DFT results

Co2Tb5C6 [R-3m, #166] | DFT-PBE (remark: 4f levels left out) | theoretical gap between filled and empty bands at the mesh's k-points, which can be wider than the band gap (0 if under 0.1 eV) 0.00 eV
Ag3Fe4MgO8 [C2/m, #12] | PBE+U | theoretical gap between filled and empty bands at the mesh's k-points, which can be wider than the band gap (0 if under 0.1 eV) 0.39 eV
Bi9Co4Y11 [Cmmm, #65] | DFT-PBE | theoretical gap between filled and empty bands at the mesh's k-points, which can be wider than the band gap (0 if under 0.1 eV) 0.00 eV
Ga10AgEu2Si2 [P4/nbm, #125] | PBE+U | theoretical gap between filled and empty bands at the mesh's k-points, which can be wider than the band gap (0 if under 0.1 eV) 0.00 eV
Co2Tl2O3 [P4_32_12, #96] | DFT (r2SCAN) | theoretical gap between filled and empty bands at the mesh's k-points, which can be wider than the band gap (0 if under 0.1 eV) 0.79 eV
Na4HgVO5 [Cmcm] | DFT (r2SCAN) | theoretical gap between filled and empty bands at the mesh's k-points, which can be wider than the band gap (0 if under 0.1 eV) 0.75 eV
NiLa4O7 [C2/m, #12] | DFT (r2SCAN) | theoretical gap between filled and empty bands at the mesh's k-points, which can be wider than the band gap (0 if under 0.1 eV) 0.68 eV
Co2WMoO8 [C2/m] | PBE+U | theoretical gap between filled and empty bands at the mesh's k-points, which can be wider than the band gap (0 if under 0.1 eV) 2.49 eV
ordered Ba0.5Sr0.5Ni3 [P3m1, #156] | DFT-PBE | theoretical gap between filled and empty bands at the mesh's k-points, which can be wider than the band gap (0 if under 0.1 eV) 0.00 eV
FeMgRbF6 [Imma, #74] | DFT (r2SCAN) | theoretical gap between filled and empty bands at the mesh's k-points, which can be wider than the band gap (0 if under 0.1 eV) 2.66 eV
CrCa2SbO5 [Ima2, #46] | DFT (r2SCAN) | theoretical gap between filled and empty bands at the mesh's k-points, which can be wider than the band gap (0 if under 0.1 eV) 0.68 eV
In2Co4K [I4/mcm, #140] | DFT-PBE | theoretical gap between filled and empty bands at the mesh's k-points, which can be wider than the band gap (0 if under 0.1 eV) 0.00 eV